When YbBi₂O₄Br (P4/mmm) is calculated with r²SCAN, the N(E) within ~0.4 eV of E_F is 0.403 states/eV per atom. We ran GGA-PBEsol on a neutral B interstitial defect (Bᵢ) in MgAgSn (I4/mmm) (30-atom supercell) and found that its N(E) within ~0.4 eV of E_F is 0.366 states/eV per atom. When Mg3Rh3In (R-3m) is calculated with HSE, the N(E) within ~0.4 eV of E_F is 0.218 states/eV per atom, the VRH shear modulus G is 64.42 GPa, the polycrystalline Young's modulus (Hill) is 162.5 GPa, the c11 is 210.1 GPa, the c12 is 78.11 GPa and the c13 is 68.60 GPa. When MgAgSe₂O₆ (C2/m) is calculated with r²SCAN+D3(BJ), the N(E) within ~0.4 eV of E_F is 0.214 states/eV per atom. We ran r²SCAN+SOC on Zr₂Ta₃C₅ (R3̄m) and found that its N(E) within ~0.4 eV of E_F is 0.265 states/eV per atom. When PtNi₃GeSi₃ (R3) is calculated with r²SCAN+SOC, the N(E) within ~0.4 eV of E_F is 0.367 states/eV per atom. We ran GGA-PBEsol on Nb incorporated on the Ta sublattice (Nb_Ta) in TaMo₆ (R3̄) (1-in-5 replacement) and found that its N(E) within ~0.4 eV of E_F is 0.555 states/eV per atom. When CsUCuSe₃ (Cmcm) is calculated with HSE, the N(E) within ~0.4 eV of E_F is 0.000 states/eV per atom and the largest atomic spin magnetic moment is 1.936 Bohr magnetons. We ran GGA-PBEsol on S substituting for Se in Zr3Zn4Se (I4/mcm) (1 in 4) and found that its N(E) within ~0.4 eV of E_F is 0.489 states/eV per atom. We ran GGA-PBEsol on In incorporated on the Ir sublattice (In_Ir) (13-fold site) in Ir₃Si (I4/mcm) (1-in-24 replacement) and found that its N(E) within ~0.4 eV of E_F is 0.548 states/eV per atom. When W incorporated on the Sc sublattice (W_Sc) in ScNbC₂ (P6₃/mmc) (1-in-8 replacement) is calculated with optPBE-vdW, the N(E) within ~0.4 eV of E_F is 0.369 states/eV per atom. We ran BEEF-vdW on P incorporated on the Te sublattice (P_Te) (site 2 of 3) in ordered HfS₀.₅Te₁.₅ (Pm) (1-in-12 replacement) and found that its N(E) within ~0.4 eV of E_F is 0.218 states/eV per atom.